{"compound": "Ba2OsInO6", "space_group": "Fm-3m", "system": "La substituting for Ba, 1 in 8", "method": "OFR2", "remark": "not the ground state", "cell spin magnetic moment [μB]": 11, "largest atomic spin magnetic moment [μB]": 1.845}
{"compound": "Hf2ZrTiO8", "space_group": "P-42m", "system": "neutral vacancy on the Hf sublattice (VHf), periodic cell with 24 atoms", "method": "LAK", "cell spin magnetic moment [μB]": 4, "largest atomic spin magnetic moment [μB]": 0.551}
{"compound": "strontium tellurite (SrTeO3)", "space_group": "P2_1/c", "system": "P on the O site (PO) (site 3 of 3), substitution level 1/24", "method": "BEEF-vdW", "cell spin magnetic moment [μB]": 1, "largest atomic spin magnetic moment [μB]": 0.265}
{"compound": "TaV3Te8", "space_group": "P-6m2", "system": "Se substituting for Te (site 4 of 4), 1 in 24", "method": "HISS", "remark": "doubtful: the cells may be in different spin or electronic states, so their differences needn't come from the stated change", "cell spin magnetic moment [μB]": 12.25, "largest atomic spin magnetic moment [μB]": 1.969}
{"compound": "Mg5ZnO6", "space_group": "P4/mmm", "system": "Au on the Zn site (AuZn), substitution level 1/4", "method": "DSH", "remark": "doubtful", "cell spin magnetic moment [μB]": 0.000, "largest atomic spin magnetic moment [μB]": 0.000}
{"compound": "TiCu8", "space_group": "I4/mmm", "system": "Mn substituting for Cu (next to 10 Cu and 2 Ti), 1 in 24", "method": "GGA-PBEsol", "remark": "doubtful", "cell spin magnetic moment [μB]": 0.592}
{"compound": "6H-zinc(II) sulfide", "system": "Au on the Zn site (AuZn) (site 1 of 3), substitution level 1/24", "method": "r²SCAN", "remark": "doubtful: the moment doesn't fit the electron count, so bands are partly filled on this k-mesh", "cell spin magnetic moment [μB]": 0.778, "largest atomic spin magnetic moment [μB]": 0.200}
{"compound": "GeS2O8", "space_group": "C2/m", "system": "P on the O site (PO) (site 2 of 3), substitution level 1/24", "method": "r2SCAN+D3(BJ)", "cell spin magnetic moment [μB]": 1, "largest atomic spin magnetic moment [μB]": 0.328}
{"compound": "LiLa2FeO6", "space_group": "R-3", "system": "Pb on the Fe site (PbFe), substitution level 1/4", "method": "r²SCAN", "remark": "not the ground state", "cell spin magnetic moment [μB]": 10, "largest atomic spin magnetic moment [μB]": 2.454}
{"compound": "SrCaTi2N4", "space_group": "P4mm", "system": "neutral Sr self-interstitial (Sr(i)), periodic cell with 32 atoms", "method": "GGA-PBEsol", "remark": "doubtful: two programs disagree under PBEsol", "cell spin magnetic moment [μB]": 0.360}
{"compound": "La2MoO6", "space_group": "I41/acd", "system": "Ge substituting for Mo, 1 in 4", "method": "r²SCAN", "cell spin magnetic moment [μB]": 2, "largest atomic spin magnetic moment [μB]": 0.347}
{"compound": "ZnN6", "space_group": "C2", "system": "Ge substituting for N (site 6 of 8), 1 in 48", "method": "AM05", "cell spin magnetic moment [μB]": 1, "largest atomic spin magnetic moment [μB]": 0.270}
{"compound": "MgCrP2O7", "space_group": "C2", "system": "neutral vacancy on the O sublattice (VO) (site 4 of 4), periodic cell with 33 atoms", "method": "TASK", "cell spin magnetic moment [μB]": 12, "largest atomic spin magnetic moment [μB]": 3.890}
{"compound": "LiNbO3-type zinc metagermanate", "space_group": "R3c", "system": "Re on the Ge site (ReGe), substitution level 1/8", "method": "r2SCAN+D3(BJ)-ATM", "cell spin magnetic moment [μB]": 3}
{"compound": "Ga2PbBr6", "space_group": "R3", "system": "Ge on the Ga site (GeGa) (site 1 of 2), substitution level 1/8", "method": "rVV10", "cell spin magnetic moment [μB]": 1, "largest atomic spin magnetic moment [μB]": 0.207}
{"compound": "La4N2Se3", "space_group": "C2/c", "system": "Sb substituting for Se (14-fold site), 1 in 12", "method": "AM05", "cell spin magnetic moment [μB]": 1, "largest atomic spin magnetic moment [μB]": 0.494}